When S out-diffusion at the Nb(110) surface (S areal density 1.6 nm⁻², from the energetically preferred site 2.15–4.3 Å below the surface to that in the top 2.15 Å) is calculated with RPBE on rescaled rev-vdW-DF2 geometries (remark: not checked against measurements), the overall barrier (without zero-point energy) is 1.58 eV.

We ran r2SCAN+rVV10 on rescaled rev-vdW-DF2 geometries on inward diffusion of H at the Pt(111) surface (the most weakly bound atom of an adsorbed layer of 10.6 H atoms/nm² (5 per cell), with the others left on the surface, from its most stable site on the surface to that up to 2.15 Å deep) (remark: not checked against measurements) and found that its overall barrier (without zero-point energy) is 0.93 eV.

When B diffusion into the Si-terminated ZrSi2(021) surface (lattice constants c < a < b, 1.6 B atoms/nm², from the most stable on-surface site down to the most stable site within 2.58 Å of the surface) is calculated with rev-vdW-DF2 (remark: not checked against measurements; the saddle leads to a state with a displaced host atom), the overall barrier (without zero-point energy) is 1.29 eV, the zero-point correction to the barrier is -0.05 eV and the rate prefactor (300 °C) is 1.1e+13 s⁻¹.

When the ligand transfer F* + HBr → Br* + HF, which hands Br to a top Ca atom (originally bonded to 7 F) on CaF2(111) facet (1.52 nm² surface cell) is calculated with rev-vdW-DF2//r2SCAN+rVV10 (remark: r2SCAN+rVV10 missed its lab check on barriers; a barrierless path may exist; a higher saddle may lie on the way; a more strongly bound state lies off this path; the saddle covers only a later part of the step), the overall barrier (largest rise from any state to a later one, desorption included) is 0.34 eV.

When the ligand transfer F* + HBr → Br* + HF, which hands Br to a top Hf atom (originally bonded to 6 F) on HfF4(100) facet (1.52 nm² surface cell) is calculated with rev-vdW-DF2//r2SCAN+rVV10 (remark: r2SCAN+rVV10 missed its lab check on barriers; a lower path may exist; a more strongly bound state lies off this path), the overall barrier (largest rise from any state to a later one, desorption included) is 0.77 eV.

When the reaction O-H* + O-Al(OH)2* → (O)2Al(OH)* + H2O (condensation; following O-H* + AlMe3 → O-AlMe2* + CH4 and then O-AlMe2* + H2O → O-AlMe(OH)* + CH4 and then O-AlMe(OH)* + H2O → O-Al(OH)2* + CH4; the grafted Al is bonded to one O and one OH of the surface) on hydroxylated α-Al2O3(0001), with 15.3 bridging OH per nm² (1.37 nm² supercell) is calculated with HSE06-D3(BJ)//r2SCAN+rVV10 (remark: not checked against measurements; the path ends above the lowest product, and the step's own rise may be far lower), the overall barrier (largest rise from any state to a later one, desorption included) is 0.92 eV.

We ran RPBE//r2SCAN+rVV10 on the ligand transfer F* + HCl → Cl* + HF, which hands Cl to a top Sc atom (originally bonded to 5 F) on ScF3(100) surface at its five-coordinated site (1.62 nm² surface cell) (remark: r2SCAN+rVV10 missed its lab check on barriers; a barrierless path may exist; a higher saddle may lie on the way; a lower path may exist; a more strongly bound state lies off this path; the saddle covers only a later part of the step; the saddle may be that of another motion) and found that its overall barrier (largest rise from any state to a later one, desorption included) is 0.73 eV.

We ran BEEF-vdW on rescaled rev-vdW-DF2 geometries on O diffusion into the Al-terminated RuAl(100) surface (initial state: most stable surface site, final state: most stable subsurface site down to 2.15 Å, moving atom: the most weakly adsorbed of 7 O per cell (9.8 nm⁻²), others remain adsorbed) (remark: not checked against measurements; the layer reconstructs the surface, and other reconstructions may be lower; a whole plane shifted sideways, so it may depend on the slab's size; the saddle leads to a state with another adatom moved) and found that its overall barrier (without zero-point energy) is 1.07 eV.

We ran HSE06-D3(BJ)//r2SCAN+rVV10 on the reaction O-H* + AlCl3 → O-AlCl2* + HCl (first ligand exchange) on hydroxylated β-Ga2O3(010), with 5.8 terminal OH and 5.8 bridging OH per nm² (1.37 nm² cell) (remark: r2SCAN+rVV10 missed its lab check on barriers; a lower path may exist; the path ends above the lowest product, and the step's own rise may be far lower; the saddle may be that of another motion) and found that its overall barrier (largest rise from any state to a later one, desorption included) is 1.55 eV.

We ran rev-vdW-DF2 on O out-diffusion at the Ti(0001) surface (O areal density 1.9 nm⁻², from the energetically preferred site 2.15–4.3 Å below the surface to that in the top 2.15 Å) (remark: this method missed its lab check; magnetic, but relaxed without spin; a lower route may have been missed) and found that its overall barrier (without zero-point energy) is 2.14 eV, its zero-point correction to the barrier is -0.03 eV and its rate prefactor (300 °C) is 8.2e+12 s⁻¹.

We ran rev-vdW-DF2//r2SCAN+rVV10 on the reaction O-H* + (O)2Hf(NMe2)2* → (O)3Hf(NMe2)* + HNMe2 (later ligand exchange; following O-H* + Hf(NMe2)4 → O-Hf(NMe2)3* + HNMe2 and then O-H* + O-Hf(NMe2)3* → (O)2Hf(NMe2)2* + HNMe2; the grafted Hf is bonded to four O of the surface) on hydroxylated monoclinic HfO2(-111) surface with terminal and bridging OH densities of 2.3 and 2.3 nm⁻², respectively (1.31 nm² surface cell) (remark: r2SCAN+rVV10 missed its lab check on barriers; may be largely strain; the path ends above the lowest product, and the step's own rise may be far lower) and found that its overall barrier (largest rise from any state to a later one, desorption included) is 1.82 eV.

When outward diffusion of N at the Al-terminated γ-TiAl(110) surface (indices of the four-atom cell, the most weakly bound atom of an adsorbed layer of 4.4 N atoms/nm² (3 per cell), with the others left on the surface, from its most stable site up to 2.15 Å deep to that on the surface) is calculated with r2SCAN+rVV10 on rescaled rev-vdW-DF2 geometries (remark: not checked against measurements; the slab may have a lower magnetic state; the shallow and deep sites lie at nearly one depth), the overall barrier (without zero-point energy) is 1.90 eV.

When the ligand transfer F* + SnCl4 → Cl* + SnFCl3, which hands Cl to a top Mg atom (originally bonded to 5 F) on MgF2(110) (1.58 nm² cell) is calculated with rev-vdW-DF2//r2SCAN+rVV10 (remark: r2SCAN+rVV10 missed its lab check on barriers; a higher saddle may lie on the way; a lower path may exist; the product has a lower form; the saddle may be that of another motion), the overall barrier (largest rise from any state to a later one, desorption included) is 2.46 eV.

When the reaction O-In(acac)2* + H2O → O-In(OH)(acac)* + Hacac (co-reactant's ligand exchange; following O-H* + In(acac)3 → O-In(acac)2* + Hacac; the grafted In is bonded to one O and one OH of the surface) on α-cristobalite SiO2(101) with 4.9 single silanols per nm² (1.63 nm² cell) is calculated with RPBE//r2SCAN+rVV10 (remark: r2SCAN+rVV10 missed its lab check on barriers; a higher saddle may lie on the way; a lower path may exist; the path ends above the lowest product, and the step's own rise may be far lower), the overall barrier (largest rise from any state to a later one, desorption included) is 0.63 eV.

When P penetration into Al3Sc(111) (Al/Sc termination) (P coverage 1.1 atoms/nm², from the most stable surface site to the most stable subsurface site up to 2.15 Å deep) is calculated with r2SCAN+rVV10 on rescaled rev-vdW-DF2 geometries (remark: not checked against measurements; the saddle leads to a state with a displaced host atom), the overall barrier (without zero-point energy) is 1.92 eV.

When inward diffusion of S at the Rh(100) surface (1.7 S atoms/nm², from its most stable site on the surface to that 2.15 to 4.3 Å deep) is calculated with rev-vdW-DF2 (remark: not checked against measurements; the saddle leads to a state with a displaced host atom), the overall barrier (without zero-point energy) is 4.84 eV, the zero-point correction to the barrier is -0.01 eV and the rate prefactor (300 °C) is 4.5e+12 s⁻¹.

When O migration at Ru(10-11) (toward the bulk) (initial state: most stable surface site, final state: most stable subsurface site down to 2.15 Å, moving atom: the most weakly adsorbed of 10 O per cell (15.1 nm⁻²), others remain adsorbed) is calculated with RPBE on rescaled rev-vdW-DF2 geometries (remark: not checked against measurements; a lower route may have been missed; the highest saddle may be that of a move along the surface), the overall barrier (without zero-point energy) is 2.42 eV.

We ran RPBE//r2SCAN+rVV10 on the etch step *Ga + *NH + HF(g) + H2O(g) → *Ga-F + *NH-H + H2O(g) (HF splitting its H-F bond over Ga and NH, with H2O as the proton's relay) on GaN(10-10) with all top-layer Ga and N atoms singly terminated by NH2 and H, respectively (0.99 nm² surface cell) (remark: not checked against measurements; a better way to the gas may need less; a lower path may exist) and found that its overall barrier (largest rise from any state to a later one, desorption included) is 2.86 eV.

We ran RPBE//r2SCAN+rVV10 on the etch step *OH + *OH → *O + H2O(g) (H2O forming from OH and a neighbouring OH; once the site has reacted with 2 HF) on bare RuO2(110) (1.18 nm² cell) (remark: not checked against measurements; a better way to the gas may need less; its electronic state is in doubt; other bonds change too; r2SCAN+rVV10's magnetism here may be an artefact; the initial surface may have a lower form) and found that its overall barrier (largest rise from any state to a later one, desorption included) is 2.00 eV.

We ran rev-vdW-DF2 on inward diffusion of N at the Si-terminated IrSi(011) surface (axes b < a < c, the most weakly bound atom of an adsorbed layer of 5.1 N atoms/nm² (4 per cell), with the others left on the surface, from its most stable site up to 2.15 Å deep to that 2.15 to 4.3 Å deep) (remark: not checked against measurements; the layer reconstructs the surface, and other reconstructions may be lower; a whole plane shifted sideways, so it may depend on the slab's size; metastable, as a structure with another adatom moved lies lower) and found that its overall barrier (without zero-point energy) is 1.56 eV, its zero-point correction to the barrier is -0.05 eV and its rate prefactor (300 °C) is 1.1e+13 s⁻¹.

We ran rev-vdW-DF2//r2SCAN+rVV10 on the ligand transfer F* + Zn(CH3)2 → CH3* + ZnF(CH3), which hands CH3 to a top Al atom (originally bonded to 4 F and 2 O) on amorphous AlOF (1.39 nm² cell) (remark: r2SCAN+rVV10 missed its lab check on barriers; a higher saddle may lie on the way; a lower path may exist; a more strongly bound state lies off this path; one site of one small amorphous model; the barrier may be largely the molecule's release from another site; the starting site has a lower form) and found that its overall barrier (largest rise from any state to a later one, desorption included) is 1.56 eV.

When C out-diffusion at the Si/Ti-terminated TiSi(210) surface (axes b < c < a, 1.0 C atoms/nm², from its most stable site 2.15 to 4.3 Å deep to that up to 2.15 Å deep) is calculated with BEEF-vdW on rescaled rev-vdW-DF2 geometries (remark: not checked against measurements), the overall barrier (without zero-point energy) is 1.42 eV.

We ran HSE06-D3(BJ)//r2SCAN+rVV10 on the etch step (*Si)3CH + F(g) → (*Si)3C• + HF(g) (F• taking H) on monolayer-H-covered 4H-SiC(000-1), one H per top-layer C atom (0.98 nm² surface cell) (remark: this method missed its lab check on barriers; no saddle was found; on the hexagonally stacked one of this polytype's two terraces; semilocal DFT tends to lower or remove radicals' barriers; the barrier from the intact adsorbed state is unknown) and found that its overall barrier (largest rise from any state to a later one, desorption included) is 0.41 eV.

We ran rev-vdW-DF2//r2SCAN+rVV10 on the reaction N-H* + AlCl3 → N-AlCl2* + HCl (first ligand exchange) on AlN(10-10), with one NH2 on each top Al and one H on each top N (0.93 nm² cell) (remark: r2SCAN+rVV10 missed its lab check on barriers; the path ends above the lowest product, and the step's own rise may be far lower) and found that its overall barrier (largest rise from any state to a later one, desorption included) is 1.29 eV.

We ran r2SCAN+rVV10 on rescaled rev-vdW-DF2 geometries on F migration at Cu(100) (toward the bulk) (the most weakly bound atom of an adsorbed layer of 5.1 F atoms/nm² (3 per cell), with the others left on the surface, from its most stable site on the surface to that 2.15 to 4.3 Å deep) (remark: not checked against measurements; a lower route may have been missed; the saddle leads to a state with another adatom moved) and found that its overall barrier (without zero-point energy) is 3.41 eV.

We ran rev-vdW-DF2 on H migration toward the interior of θ-CuAl2 at its Al-terminated (001) surface (H coverage 1.4 atoms/nm², from the most stable surface site to the most stable subsurface site up to 2.15 Å deep) (remark: not checked against measurements) and found that its overall barrier (without zero-point energy) is 0.83 eV and its zero-point correction to the barrier is -0.03 eV.

We ran RPBE//r2SCAN+rVV10 on the ligand transfer F* + AlCl(CH3)2 → Cl* + AlF(CH3)2, which hands Cl to a top La atom (originally bonded to 9 F; already with 2 Cl in place of as many F) on LaF3(0001) (1.33 nm² cell) (remark: r2SCAN+rVV10 missed its lab check on barriers; a higher saddle may lie on the way; a lower path may exist; a more strongly bound state lies off this path; the saddle may be that of another motion) and found that its overall barrier (largest rise from any state to a later one, desorption included) is 0.65 eV.

We ran rev-vdW-DF2//r2SCAN+rVV10 on the ligand transfer F* + NbCl5 → Cl* + NbFCl4, which hands Cl to the added Al atom (originally bonded to 5 F) on α-AlF3(01-12) with one added AlF3 unit (1.92 nm² cell) (remark: r2SCAN+rVV10 missed its lab check on barriers; a higher saddle may lie on the way; a lower path may exist; a more strongly bound state lies off this path; the barrier may be largely the molecule's release from another site) and found that its overall barrier (largest rise from any state to a later one, desorption included) is 1.56 eV.

When N diffusion away from the bulk at the Al-terminated Al3Ta(110) surface (most weakly bound atom of a 4.3 atoms/nm² N adlayer (3 per cell), the rest remaining adsorbed, from its most stable site at a depth of 2.15–5 Å to its most stable subsurface site within 2.15 Å of the surface) is calculated with rev-vdW-DF2 (remark: not checked against measurements), the overall barrier (without zero-point energy) is 0.65 eV, the zero-point correction to the barrier is -0.01 eV and the rate prefactor (300 °C) is 5.9e+12 s⁻¹.

When outward diffusion of O at the stepped Ir(211) surface (the most weakly bound atom of an adsorbed layer of 15.1 O atoms/nm² (11 per cell), with the others left on the surface, from its most stable site 2.15 to 4.3 Å deep to that up to 2.15 Å deep) is calculated with RPBE on rescaled rev-vdW-DF2 geometries (remark: not checked against measurements), the overall barrier (without zero-point energy) is 1.60 eV.

When the ligand transfer F* + AlCl2(CH3) → Cl* + AlFCl(CH3), which hands Cl to a top In atom (originally bonded to 6 F) on InF3(01-12) (1.17 nm² cell) is calculated with ωB97M-V//r2SCAN+rVV10 (remark: r2SCAN+rVV10 missed its lab check on barriers; no saddle was found; the barrier from the intact adsorbed state is unknown; the path is probably at a poor site), the overall barrier (largest rise from any state to a later one, desorption included) is 1.43 eV.

We ran r2SCAN+rVV10 on rescaled rev-vdW-DF2 geometries on N diffusion into the Si-terminated PtSi(011) surface (a, b, c labelled so that b < a < c, 1.3 N atoms per square nanometre, from the lowest-energy site no deeper than 2.37 Å to the lowest-energy site between 2.37 and 4.73 Å deep) (remark: not checked against measurements; a whole plane shifted sideways, so it may depend on the slab's size) and found that its overall barrier (without zero-point energy) is 1.46 eV.